Computed values

intermetallic BaPdPtAu<sub>3</sub> (P-6m2) was studied in r²SCAN, where its per-atom electron population of the occupied Au(5d) states equals 9.7 and its occupied Au 5d band center relative to the Fermi level equals -4.34 eV.

Within r²SCAN, Gd(IO<sub>3</sub>)<sub>3</sub> (P2<sub>1</sub>/c) is found to have a per-atom electron population of the occupied O(2p) states of 4.9 and a band center ε_2p − E<sub>VBM</sub> of occupied O states of -2.12 eV.

Within r²SCAN+U, La3Ni2O7 (Cmcm) is found to have a per-atom electron population of the occupied La(5d) states of 1.2, an occupied La 5d band center relative to the Fermi level of -3.57 eV, a per-atom electron population of the occupied La(4f) states of 0.2, an occupied La 4f band center relative to the Fermi level of -2.70 eV, a per-atom electron population of the occupied Ni(3d) states of 8.1 and an occupied Ni 3d band center relative to the Fermi level of -3.79 eV.

C<sub>9</sub>H<sub>9</sub>ClCuN<sub>5</sub> (P-1) was studied in r²SCAN+rVV10, where its per-atom electron population of the occupied H(1s) states equals 0.7, its band center ε_1s − E<sub>VBM</sub> of occupied H states equals -6.11 eV, its per-atom electron population of the occupied Cl(3p) states equals 5.7 and its band center ε_3p − E<sub>VBM</sub> of occupied Cl states equals -1.69 eV.

YCuAg (P21/c) was studied in r²SCAN, where its per-atom electron population of the occupied Y(4d) states equals 2.2, its occupied Y 4d band center relative to the Fermi level equals -2.20 eV, its per-atom electron population of the occupied Cu(3d) states equals 9.7, its occupied Cu 3d band center relative to the Fermi level equals -3.24 eV, its per-atom electron population of the occupied Ag(4d) states equals 9.8 and its occupied Ag 4d band center relative to the Fermi level equals -5.31 eV.

Within r²SCAN+U, NaNpO2(CO3) (Pmn21) is found to have a per-atom electron population of the occupied O(2p) states of 4.6 and a band center ε_2p − E<sub>VBM</sub> of occupied O states of -3.82 eV.

intermetallic Ni<sub>6</sub>CuGa<sub>3</sub> (P2<sub>1</sub>/m) was studied in r²SCAN, where its per-atom electron population of the occupied Ni(3d) states equals 8.9, its occupied Ni 3d band center relative to the Fermi level equals -1.87 eV, its per-atom electron population of the occupied Cu(3d) states equals 9.7, its occupied Cu 3d band center relative to the Fermi level equals -3.05 eV, its per-atom electron population of the occupied Ga(4s) states equals 1.2 and its occupied Ga 4s band center relative to the Fermi level equals -7.68 eV.

Within r²SCAN+rVV10, C24H26N6O4 (P-1) is found to have a per-atom electron population of the occupied C(2p) states of 2.7, a band center ε_2p − E<sub>VBM</sub> of occupied C states of -5.27 eV, a per-atom electron population of the occupied H(1s) states of 0.7, a band center ε_1s − E<sub>VBM</sub> of occupied H states of -5.86 eV, a per-atom electron population of the occupied O(2p) states of 4.6 and a band center ε_2p − E<sub>VBM</sub> of occupied O states of -3.67 eV.